Computed values

We ran optB88-vdW on Y6Al2O (Fm-3m) and found that its electronic DOS in a window of about ±0.2 eV centered on the Fermi energy is 0.850 states/eV per atom.
We ran vdW-DF3-opt1 on MoAgGa2 (P4/mmm) and found that its electronic DOS in a window of about ±0.2 eV centered on the Fermi energy is 0.558 states/eV per atom.
We ran vdW-DF on Sr₂CaAl (P4mm, No. 99) and found that its electronic DOS in a window of about ±0.2 eV centered on the Fermi energy is 1.023 states/eV per atom, its arithmetic mean of the Voigt and Reuss shear moduli is 9.63 GPa, its polycrystalline Young's modulus (Hill) is 25.27 GPa, its elastic stiffness c11 is 38.06 GPa, its elastic stiffness c12 is 10.53 GPa and its elastic stiffness c13 is 20.33 GPa.
We ran DFT (PBEsol) on MnAg2AuS4 (I-42m) (+0.5% biaxial strain in the (001) plane) and found that its electronic DOS in a window of about ±0.2 eV centered on the Fermi energy is 0.382 states/eV per atom, its spin polarization P close to the Fermi level is 65.75 %, its highest spin moment of any atom is 1.986 μB, its total energy per atom referenced to zero strain is 0.110 meV atom⁻¹ and its mean biaxial stress (tension positive) is 0.203 GPa.